Task: estimate the r2SCAN on HSE06 geometries result for C_{O} in low quartz (SiO₂) (charge 0, spin 1, about C1 symmetry, nucleus: O with 2 Si at 1.61 to 1.62 Å, 2.73 Å from the atom with the most spin) (remark: in a test radical the isotropic part was over 25% off the all-electron value).
Answer: isotropic ¹⁷O hyperfine coupling a -13.4 MHz and axial ¹⁷O hyperfine coupling b (A∥ = a + 2b) -2.39 MHz

Q: What does HSE give for N_{O} in monoclinic HfO₂ in P2₁/c (charge +2, spin 1/2, on the O site with 3 Hf at a mean 2.08 Å, about C1 symmetry, nucleus: O with 1 N at 1.39 Å and 3 Hf at 2.26 to 2.28 Å, 1.39 Å from the atom with the most spin)?
A: The isotropic ¹⁷O hyperfine coupling a is -12.8 MHz, the axial ¹⁷O hyperfine coupling b (A∥ = a + 2b) is -21.4 MHz, the quadrupole coupling eQVzz/h of ¹⁷O is -11.7 MHz, the field-gradient asymmetry η is 0.48, the net spin on the atom (in its Voronoi cell) is 0.113 electrons and the net s spin on the atom (in its PAW sphere) is 0.002 electrons.